Calculated properties

Compound, Space group, Method, Remark, Result
SrMn3O6, Cc, r²SCAN, -, Curie–Weiss θ 39 K
monoclinic CoAu2F8, "C2/m, No. 12", r²SCAN, -, Curie–Weiss θ -5.4 K
monoclinic Cu5IrCl12, "C2/m, No. 12", r²SCAN, -, Curie–Weiss θ 37 K
tetragonal NiCoTe2, "P-4m2, No. 115", r²SCAN, "With all its spins parallel, the crystal lies 38 meV per spin above this order in r2SCAN+rVV10, which is far less than in the model. So its spins don't follow the model, and none of these values can be relied on", Curie–Weiss θ -89 K; maximum magnon propagation speed 75 km s⁻¹; magnon velocity (minimum) 39 km s⁻¹
monoclinic Gd4BC2Br3, "P2_1/m, No. 11", r²SCAN, -, Curie–Weiss θ 79 K
monoclinic Sc2Hf3Fe2, "C2/m, No. 12", r²SCAN, -, Curie–Weiss θ 56 K; maximum magnon propagation speed 68 km s⁻¹
cubic LaVF6, "Fm-3m, No. 225", r²SCAN+U, -, Curie–Weiss θ -1.1 K
Rb2CrBr6, Fm-3m, r²SCAN, -, Curie–Weiss θ 31 K
tetragonal YFePdSi2, "I-4m2, No. 119", r²SCAN, -, Curie–Weiss θ -87 K
tetragonal CaFeIrSi2, "I-4m2, No. 119", r²SCAN, -, Curie–Weiss θ -424 K
tetragonal Ba3EuI8, "I4/mmm, No. 139", r²SCAN+U, -, Curie–Weiss θ -0.30 K
VNi2P2, P-3m1, r²SCAN, -, Curie–Weiss θ -77 K